First-principles data

| Formula | Space group | Case | Theory | Remark | Result |
|---|---|---|---|---|---|
| surface reaction Ru(CH₂CHCHCH₂)(CO)₃_ads → Ru(CO)₃_ads + CH₂CHCHCH₂_ads on Ru(0001) with a H precoverage of 10.1 × 10¹⁴ atoms/cm² | - | A = 1.59 nm² | harmonic transition-state theory on rev-vdW-DF2 | this method missed its lab check on clean surfaces' barriers; a ligand is bound by another atom than usual; the barrier may be too high, as the path starts above the reactants' lowest state; the search may have missed a lower arrangement of the layer; no saddle was found on the path; may be too fast, as any rise to the separated fragments isn't counted | log10 k_fwd (s⁻¹) at 200 °C 5.2; log10 k_fwd (s⁻¹) at 300 °C 6.9; log10 k_fwd (s⁻¹) at 400 °C 8.1 |
| one Ne atom on free-standing graphene with a divacancy whose 4 rim atoms each carry one H | - | - | transition-state theory on HSE06-D3(BJ) on r2SCAN+rVV10 geometries | not checked against measurements; rough, by a factor of ten or more; no tunnelling | common logarithm of the passage rate in s⁻¹ through one opening from gas at 1 bar and 25 °C -53.8; common logarithm of the passage rate in s⁻¹ through one opening from gas at 1 bar and 400 °C -20.5 |
| o-hafnia | Pca2₁ | Mg on the Hf site adjacent to Si on the Hf site, charge -3, spin 1/2, about C1 symmetry, nucleus: Hf with 7 O at 2.08 to 2.21 Å, 3.3 Å from the atom with the most spin | PBEsol on HSE06 geometries | the electron may be partly the host's own | Voronoi atomic spin population ρ 0.006 electrons |
| transition state of the gas-phase abstraction Ru(PhEt)(chd) + F → Ru(cyclo[C(CH2CH2)CHCHCHCHCH])(chd) + HF | - | doublet path; PhEt: ethylbenzene, chd: 1,3-cyclohexadiene | ωB97X-D3(BJ) | - | modulus of the imaginary frequency ω‡ 1314 1/cm; Hirshfeld fragment charge (first reactant) 0.37 e; α minus β electron population on the first reactant's atoms 0.97 |